Simulation summary

tetragonal CaTaRh [P4/nmm] by r²SCAN → average Bader volume of Ca 16.3 Å³, average Bader volume of Ta 18.4 Å³, average Bader volume of Rh 35.2 Å³
K3LiZn2H8 [P-3m1] by r²SCAN → average Bader volume of K 20.9 Å³, average Bader volume of Li 4.0 Å³, average Bader volume of Zn 16.7 Å³, average Bader volume of H 12.5 Å³
orthorhombic Y3AlSe6 [Cmc2_1] by r²SCAN+rVV10 → average Bader volume of Y 15.4 Å³, average Bader volume of Al 6.3 Å³, average Bader volume of Se 34.2 Å³
hexagonal HfTaB4 [P6/mmm] by r²SCAN → average Bader volume of Hf 11.3 Å³, average Bader volume of Ta 11.5 Å³, average Bader volume of B 8.5 Å³
monoclinic CaZnInBr5 [C2/c] by r²SCAN+rVV10 → average Bader volume of Ca 13.8 Å³, average Bader volume of Zn 13.8 Å³, average Bader volume of In 32.7 Å³, average Bader volume of Br 40.0 Å³
tetragonal Ru2Sn3 [P-4c2] by r²SCAN → average Bader volume of Ru 19.0 Å³, average Bader volume of Sn 19.2 Å³
cubic Ba2MgIn [Fm-3m] by r²SCAN → average Bader volume of Ba 33.5 Å³, average Bader volume of Mg 39.1 Å³, average Bader volume of In 52.7 Å³
K2PdH6 [Fm-3m] by r²SCAN → average Bader volume of K 22.0 Å³, average Bader volume of Pd 18.1 Å³, average Bader volume of H 11.6 Å³
monoclinic Pb5Sn3Br16 [Cm] by r²SCAN+rVV10 → average Bader volume of Pb 25.3 Å³, average Bader volume of Sn 23.6 Å³, average Bader volume of Br 40.8 Å³
orthorhombic C7H9N [Fdd2] by r²SCAN+rVV10 → average Bader volume of C 10.6 Å³, average Bader volume of H 6.9 Å³, average Bader volume of N 15.1 Å³
Ti5Sn2N3 [R-3m] by r²SCAN → average Bader volume of Ti 9.6 Å³, average Bader volume of Sn 24.8 Å³, average Bader volume of N 11.9 Å³
triclinic BaSrGdNbO6 [P-1] by r²SCAN → average Bader volume of Ba 22.4 Å³, average Bader volume of Sr 17.4 Å³, average Bader volume of Gd 14.0 Å³, average Bader volume of Nb 8.9 Å³, average Bader volume of O 14.4 Å³
tetragonal CaLa4Ga5 [P4/mmm] by r²SCAN → average Bader volume of Ca 14.8 Å³, average Bader volume of La 24.8 Å³, average Bader volume of Ga 29.9 Å³
tetragonal Mg2Ga2Al [P4/mbm] by r²SCAN → average Bader volume of Mg 7.0 Å³, average Bader volume of Ga 31.2 Å³, average Bader volume of Al 18.0 Å³
orthorhombic HfNb5 [Cmmm] by r²SCAN → average Bader volume of Hf 16.7 Å³, average Bader volume of Nb 19.0 Å³
monoclinic LiY2IrO6 [P2_1/c] by r²SCAN → average Bader volume of Li 2.9 Å³, average Bader volume of Y 12.1 Å³, average Bader volume of Ir 11.0 Å³, average Bader volume of O 12.5 Å³